Li2NdSb2 (space group P4/nmm) was studied in DFT-r2SCAN, where its average volume per atom equals 23.4 A^3/atom.

orthorhombic PdK2Te2 (space group Immm) was studied in DFT-HSE06, where its average volume per atom equals 33.0 A^3/atom.